First-principles data

Within PBEsol, wurtzite AlN with Si on 2.08% of the cation sites and C on 2.08% of the anion sites (stress-free, one quasi-random Al47SiCN47 cell) is found to have an open-circuit LA velocity along c, vL^D of 10.85 km s⁻¹.

oxygen transfer to the surface (MoO2* → MoO* + O*) on tetragonal MoSi2(112) with Si termination and an initial O adatom density of 12.1 nm⁻² (1.24 nm² cell) was studied in RPBE//rev-vdW-DF2 (remark: the surface itself rearranges; the layer rearranges into a higher form than its reference, and a lower one may exist; an adsorbed atom has sunk below the surface; the layer has a lower arrangement that the search missed; may include a further rebuilding of the surface; the products may have a lower form, or attract), where its reverse activation energy relative to the separately adsorbed products equals 0.93 eV.

the reactant complex (RC) for the abstraction TaBr5(g) + CH3(g) → TaBr4(g) + CH3Br(g) (doublet) was studied in ωB97X-D3(BJ), where its r_Ta–Br (bond cleaved in the reaction) equals 2.46 Å, its Mayer bond order of the Ta–Br bond broken in the reaction equals 1.16, its C-Br bond distance (bond that forms during the reaction) equals 3.31 Å and its C-Br MBO (bond formed on reaction) equals 0.00.

Within B2GP-PLYP-D3(BJ)//ωB97X-D3(BJ), gaseous CuCl(OH) (name: chloro(hydroxo)copper) (remark: not checked against measurements; a ground state's spin is unsure; an electronic state is unsure) is found to have an adiabatic ionization potential of 11.15 eV.

Within PBEsol + Boltzmann transport with a constant relaxation time, Pd4Y3 (R-3, no. 148) (r2SCAN structure) (remark: the same calculation in r2SCAN missed its lab check on Hall coefficients for a constant mean free path; the mean Hall coefficient's sign depends on the scattering that is assumed) is found to have a normal Hall coefficient at 295 K (low field along a, negative for n-type conduction) of -1.71 ×10⁻¹⁰ m³/C, a low-field ordinary RH (295 K, H ∥ c) of 1.07 ×10⁻¹⁰ m³/C and a low-field ordinary Hall constant at 295 K, averaged over field directions (positive if hole-like) of -0.785 ×10⁻¹⁰ m³/C.

Within ωB97M-V/SMD//B3LYP-D4 with no outer waters, the neutral complex [MoO2(C3H5O3)(OH)(H2O)] in water (distorted octahedral, singlet, ligand bound by 1 alcohol O and 1 carboxyl O, protonated at carboxyl O; ligand, in any protonation state: L-lactate) is found to have a HOMO level of -10.463 eV, a LUMO energy level (E_LUMO, potentially a diffuse state) of 0.229 eV, a solvation energy ΔE_solv in implicit solvent of -133.7 kJ/mol and a μ of 14.32 D.

The reaction O-H* + MgCp2 → O-Mg(C5H5)* + CpH (first ligand exchange) on hydroxylated MgO(111) (bridging OH coverage 13.1 nm⁻²) (0.91 nm² cell) was studied in ωB97M-V//r2SCAN+rVV10 (remark: r2SCAN+rVV10 missed its lab check on barriers; a higher saddle may lie on the way; crowded by its periodic images), where its Ea from the adsorbed state equals 1.05 eV, its apparent barrier referenced to separated reactants equals -0.45 eV, its barrier for the back reaction of the adsorbed products equals 0.84 eV and its overall activation energy, largest rise from any state to a later one, with desorption included equals 1.05 eV.

A Cl atom (bonded to Ta) of intact adsorbed TaCl5 on amorphous HfO2 with 6.7 OH per nm² (coverage 0.84 per nm²) was studied in PBEsol ΔSCF on r2SCAN+rVV10 geometries (remark: not checked against measurements; one small patch, and a learned potential made the glass; a bond of the surface opens), where its Cl 2p3/2 binding energy shift vs. Ta-bonded Cl in gaseous TaCl5 (Cl–Ta bond length 2.27 Å) equals -2.55 eV.

Within r2SCAN+rVV10, the reaction MoCp2H2 → MoH(C5H5)2* + H* (MoCp2H2 = bis(cyclopentadienyl)dihydridomolybdenum) on non-crystalline TiO2 with 4.1 surface OH groups per square nanometer (1.46 nm² cell) (remark: one patch of a glass that a learned potential made) is found to have a Mo–O separation at the saddle point for the bond that forms of 2.50 Å, a H–Ti separation at the saddle point for the bond that forms of 1.73 Å, a Mo–H separation at the saddle point for the bond that breaks of 2.50 Å and a lower bound on the magnitude of the imaginary vibrational frequency at the transition state of 202 cm^-1.

the aqueous cleavage of the Hf-O bond of Hf(OH)3-OZr(OH)3 (a cluster model of doped or mixed HfO2) by HF2⁻ (3 further explicit waters, etchant at 1 mol/L, a path on which the metal first binds the new group) was studied in LC-ωPBE-D3(BJ)/SMD//B3LYP-D4 (remark: this method missed its lab check; the change with temperature is unreliable; the metal has fewer neighbors than in many solids, so may react far more easily than its film; the metal may hold too few waters; ωB97M-V's barriers on metals are below measured ones; forms with a further bridge, which can be much lower, were left out), where its log10 of the reaction rate per bond in 1/s from the Eyring equation at 80 °C with 1 M etchant equals 4.5.

Within r2SCAN+rVV10, an Mn atom adsorbed on free-standing defective graphene with a tetravacancy, one C and its first-neighbour shell being absent (where it lands) is found to have a net atomic charge of Mn from Bader analysis of 1.22 e, a Hirshfeld moment on Mn of 3.68 μB, a net spin magnetization of 3 μB and a shortest Mn-C distance of 1.89 Å.

the gas-phase reaction RhCp(chd) → Rh(chd) + Cp (chd: 1,3-cyclohexadiene) was studied in PBE0-D3(BJ), where its shortest Rh-C separation between the reactant's central atom and its leaving ligand equals 2.205 Å, its max. Rh-C bond length, leaving ligand in reactant equals 2.275 Å, its cumulative Wiberg-Mayer bond order of the leaving ligand to the remaining fragment equals 1.14, its Bader fragment charge of the leaving ligand before dissociation equals -0.26 e and its De to unrelaxed fragments equals 489 kJ/mol.